First-principles data

We ran HSE06 on φ-AgIn2 [I4/mcm] (-1% biaxial strain in the (001) plane) and found that its density of states within about 0.2 eV of the Fermi level is 0.343 states/eV per atom and its mean in-plane stress, positive in tension is -0.512 GPa.

We ran PBEsol on tetragonal Ti3NbMoSi3 [P4mm] (same cell size and shape as Ti3NbMoAl3) and found that its density of states within about 0.2 eV of the Fermi level is 0.739 states/eV per atom, its spin polarisation near the Fermi level is -6.24 % and its largest spin moment on one atom is 0.378 μB.